DFT results

Task: estimate the a mean-field microkinetic model on r2SCAN+rVV10//rev-vdW-DF2 (worse than guessing on published processes) result for thermal ALD of Al3Ti on Al-terminated Al3Ti(110) from Ti(C6H6)2, then AlH(CH3)2 (doses: 10 Pa for 2 s then 100 Pa for 10 s, with 5 s purges) (remark: this model missed its lab check; the model has no sink for the precursor's carbon, so any that stays limits growth; no growth of Al3Ti, with solid C favoured; that may be false, as this functional puts deposition too far uphill; the co-reactant alone keeps depositing its own metal; not yet steady; the lack of growth may be false, as a ligand can't leave in the model).
Answer: net Al growth per cycle (100 °C) 0.39 atoms/nm² and net Ti growth per cycle (100 °C) 0.00 atoms/nm²

Task: estimate the a mean-field microkinetic model on r2SCAN+rVV10//rev-vdW-DF2 (worse than guessing on published processes) result for thermal ALD of IrAl on Al/Ir-terminated IrAl(110) from IrCl(CO)3, then AlI3, then H2 (doses: 10 Pa for 2 s then 100 Pa for 10 s then 100 Pa for 10 s, with 5 s purges) (remark: this model missed its lab check; growth from the precursor alone may be false; the model has no sink for the precursor's carbon, so any that stays limits growth; saturation is unsure, as dense layers rebuild the surface; self-limited growth, off the film's composition; the amount may depend on the film's assumed reach).
Answer: net Al growth per cycle (200 °C) 18 atoms/nm² and net Ir growth per cycle (200 °C) 29 atoms/nm²

Task: estimate the a mean-field microkinetic model on optB88-vdW//rev-vdW-DF2 (worse than guessing on published processes) result for thermal ALD of CoAl on Al/Co-terminated CoAl(110) from Co(EtCp)2, then AlH3(N(CH3)3) (doses: 10 Pa for 2 s then 100 Pa for 10 s, with 5 s purges) (remark: this model missed its lab check; the model has no sink for the precursor's carbon, so any that stays limits growth; the cycles deposit an excess of the co-reactant's metal, with solid C favoured; the co-reactant alone keeps depositing its own metal).
Answer: net Al growth per cycle (300 °C) 5.8e+06 atoms/nm² and net Co growth per cycle (300 °C) 0.0062 atoms/nm²

Q: What does a mean-field microkinetic model on r2SCAN+rVV10//rev-vdW-DF2 (worse than guessing on published processes) give for thermal ALD of TiAl on Al-terminated γ-TiAl(110) from Ti(N(CH3)2)2Cl2, then Al(CH3)3, then H2 (doses: 10 Pa for 2 s then 100 Pa for 10 s then 100 Pa for 10 s, with 5 s purges) (remark: this model missed its lab check; growth from the precursor alone may be false; the model has no sink for the precursor's carbon, so any that stays limits growth; saturation is unsure, as dense layers rebuild the surface; the slab's lower magnetic state isn't used; the cycles deposit an excess of the co-reactant's metal, with solid AlN favoured; the co-reactant alone keeps depositing its own metal)?
A: The net Al growth per cycle (400 °C) is 6.8 atoms/nm² and the net Ti growth per cycle (400 °C) is 0.00 atoms/nm².

Task: estimate the a mean-field microkinetic model on optB88-vdW//rev-vdW-DF2 (worse than guessing on published processes) result for Al3Sc on Al/Sc-terminated Al3Sc(111) (thermal ALD, dosing order: Sc(Me-amd)3, Al(CH3)3, H2) (doses: 10 Pa for 2 s then 100 Pa for 10 s then 100 Pa for 10 s, with 5 s purges, Me-amd: N,N'-dimethylacetamidinate) (remark: this model missed its lab check; the precursor already loosens a ligand as it lands; the model has no sink for the precursor's carbon, so any that stays limits growth; saturation is unsure, as dense layers rebuild the surface; the cycles deposit an excess of the co-reactant's metal, with solid AlN favoured; the co-reactant alone keeps depositing its own metal).
Answer: net Al growth per cycle (400 °C) 2.9 atoms/nm² and net Sc growth per cycle (400 °C) 0.00 atoms/nm²

Q: What does a mean-field microkinetic model on r2SCAN+rVV10//rev-vdW-DF2 (worse than guessing on published processes) give for thermal ABC-type ALD of NiAl (A = NiCl2, B = Al(CH3)2Cl, C = H2) on Al/Ni-terminated NiAl(110) (doses: 10 Pa for 2 s then 100 Pa for 10 s then 100 Pa for 10 s, with 5 s purges) (remark: this model missed its lab check; growth from the precursor alone may be false; self-limited growth, off the film's composition, with solid C favoured)?
A: The net Al growth per cycle (100 °C) is 0.00 atoms/nm² and the net Ni growth per cycle (100 °C) is 3.7 atoms/nm².

Q: What does a mean-field microkinetic model on rev-vdW-DF2 (worse than guessing on published processes) give for thermal ALD of RhAl on Al/Rh-terminated RhAl(110) from [RhCl(CO)2]2, then AlH(CH3)2 (doses: 10 Pa for 2 s then 100 Pa for 10 s, with 5 s purges) (remark: this model missed its lab check; growth from the precursor alone may be false; the model has no sink for the precursor's carbon, so any that stays limits growth; growth, with solid C favoured; the co-reactant alone keeps depositing its own metal)?
A: The net Al growth per cycle (300 °C) is 30 atoms/nm² and the net Rh growth per cycle (300 °C) is 26 atoms/nm².

Task: estimate the a mean-field microkinetic model on r2SCAN+rVV10//rev-vdW-DF2 (worse than guessing on published processes) result for thermal ALD of RuAl on Al-terminated RuAl(100) from Ru(Me-amd)2(CO)2, then Al(C2H5)3 (doses: 10 Pa for 2 s then 100 Pa for 10 s, with 5 s purges, Me-amd: N,N'-dimethylacetamidinate) (remark: this model missed its lab check; depends on steps whose barriers are unknown; growth from the precursor alone may be false; the precursor already loosens a ligand as it lands; the model has no sink for the precursor's carbon, so any that stays limits growth; the cycles deposit an excess of the co-reactant's metal, off the film's composition, with solid Al2O3 favoured; the co-reactant alone keeps depositing its own metal).
Answer: net Al growth per cycle (400 °C) 4400 atoms/nm² and net Ru growth per cycle (400 °C) 0.16 atoms/nm²

Task: estimate the a mean-field microkinetic model on optB88-vdW//rev-vdW-DF2 (worse than guessing on published processes) result for thermal ALD of CuAl2 on Al-terminated θ-CuAl2(001) from Cu(P(CH3)3)(acac), then AlH(CH3)2 (doses: 10 Pa for 2 s then 100 Pa for 10 s, with 5 s purges, acac: acetylacetonate) (remark: this model missed its lab check; the precursor already loosens a ligand as it lands; the model has no sink for the precursor's carbon, so any that stays limits growth; saturation is unsure, as dense layers rebuild the surface; no growth of CuAl2, with solid Al2O3 favoured; that may be false, as this functional puts deposition too far uphill; the co-reactant alone keeps depositing its own metal; not yet steady).
Answer: net Al growth per cycle (100 °C) 0.26 atoms/nm² and net Cu growth per cycle (100 °C) 0.025 atoms/nm²